1. Al2NP (P-3m1, No. 164): rVV10 (remark: without LO-TO splitting) highest phonon wavenumber at q = 0 (without LO–TO splitting) 798 cm⁻¹